DFT results

ordered MgSe0.75S0.25 in R3m by r²SCAN → elastic Debye temperature 199.6 K
Co2WGe2 in Fmmm by PBEsol → elastic Debye temperature 277.0 K
MnP-type PdSi in Pnma by PBEsol → elastic Debye temperature 408.2 K
MnSn4Te4Se in I4 by MACE-MPA-0 (machine-learned potential) → elastic Debye temperature 181.5 K
In2PAs in Pca21 by PBEsol → elastic Debye temperature 263.4 K
Li2TlAsSe4 in I-42m by PBEsol → elastic Debye temperature 177.8 K
Ba2SnSiS6 in C2 by MACE-MPA-0 (machine-learned potential) → elastic Debye temperature 182.7 K
BaSrUNiO6 in F-43m by HISS → elastic Debye temperature 395.4 K